1. Co3Zn2B2 (Cmmm), on the lattice of Co3Al2B2: DFT-PBEsol electronic DOS in a window of about ±0.2 eV centered on the Fermi energy 0.761 states/eV per atom, spin polarization near E_F -26.76 %, G_H 74.57 GPa, Young's modulus (Voigt–Reuss–Hill average) 197.5 GPa, highest spin moment of any atom 0.739 μB, VRH Poisson's ratio 0.325
2. Pt4BSi (No. 12): AM05 electronic DOS in a window of about ±0.2 eV centered on the Fermi energy 0.146 states/eV per atom
3. Ti-Ag-Ga compound TiAgGa (No. 194), (0001)-plane biaxial strain: +1.5%, cell clamped out of plane: DFT (r2SCAN) electronic DOS in a window of about ±0.2 eV centered on the Fermi energy 0.876 states/eV per atom, ⟨σ_∥⟩ (tension positive) 4.502 GPa
4. FeCo2Ni (I-4m2), -0.8% biaxial strain in the (001) plane: DFT-PBEsol electronic DOS in a window of about ±0.2 eV centered on the Fermi energy 0.856 states/eV per atom, Fermi-surface average of v_F 3.179 10⁵ m/s, spin polarization near E_F -54.80 %, highest spin moment of any atom 2.541 μB, E_MAE (easy axis > 0) 0.044 meV per atom, magnetocrystalline anisotropy energy per unit volume (positive values favor an easy axis) 0.673 MJ/m³
5. tantalum molybdenum carbide (Ta2Mo4C3) (No. 8): DFT (r2SCAN) electronic DOS in a window of about ±0.2 eV centered on the Fermi energy 0.412 states/eV per atom, energy relative to the C2/m ordering with 50% unlike pairs -4.357 meV per atom
6. γ-TiCu (No. 129): DFT-PBEsol electronic DOS in a window of about ±0.2 eV centered on the Fermi energy 0.603 states/eV per atom, Fermi-surface average of v_F 3.927 10⁵ m/s
7. niobium molybdenum nitride (Nb3MoN4) (No. 187), (0001)-plane biaxial strain: +1%: DFT-PBEsol electronic DOS in a window of about ±0.2 eV centered on the Fermi energy 0.290 states/eV per atom, E_strained − E_unstrained 4.220 meV per atom, ⟨σ_∥⟩ (tension positive) 7.039 GPa
8. Ti3Sn (Cmcm): DFT (r2SCAN) electronic DOS in a window of about ±0.2 eV centered on the Fermi energy 0.890 states/eV per atom
9. Co-Ag-Cu compound CoAg2Cu (No. 123), fixed CoPt2Cu cell: DFT (LDA) electronic DOS in a window of about ±0.2 eV centered on the Fermi energy 0.964 states/eV per atom, spin polarization near E_F -72.66 %, highest spin moment of any atom 1.597 μB
10. WRe2S4Se2 (No. 187): mBEEF electronic DOS in a window of about ±0.2 eV centered on the Fermi energy 0.494 states/eV per atom
11. Y-Zn-Sn compound YZnSn (No. 194), (0001)-plane biaxial strain: -0.5%: r²SCAN+D3(BJ) electronic DOS in a window of about ±0.2 eV centered on the Fermi energy 0.420 states/eV per atom, ⟨σ_∥⟩ (tension positive) -0.656 GPa
12. Pt-Pd-Ag-Ga compound PtPdAgGa (No. 99): vdW-DF2 electronic DOS in a window of about ±0.2 eV centered on the Fermi energy 0.319 states/eV per atom, Fermi-surface average of v_F 7.708 10⁵ m/s
13. Li-Pt compound LiPt2 (No. 227): OFR2 (remark: doubtful) electronic DOS in a window of about ±0.2 eV centered on the Fermi energy 0.380 states/eV per atom
14. Hg4SnSe2Te3 (R-3m): DFT (r2SCAN) (remark: doubtful) electronic DOS in a window of about ±0.2 eV centered on the Fermi energy 0.334 states/eV per atom
15. Ti-Nb-W-Al compound TiNb3W3Al (No. 146), uniaxially strained by +1.5% along [11-20]: r²SCAN+D3(BJ) electronic DOS in a window of about ±0.2 eV centered on the Fermi energy 0.558 states/eV per atom
16. Ag-Zn compound AgZn5 (No. 65), under uniaxial strain of -2.25% in the [010] direction, other dimensions fixed: DFT (r2SCAN) electronic DOS in a window of about ±0.2 eV centered on the Fermi energy 0.280 states/eV per atom, E_strained − E_unstrained 3.587 meV per atom, uniaxial stress (tension positive) -3.391 GPa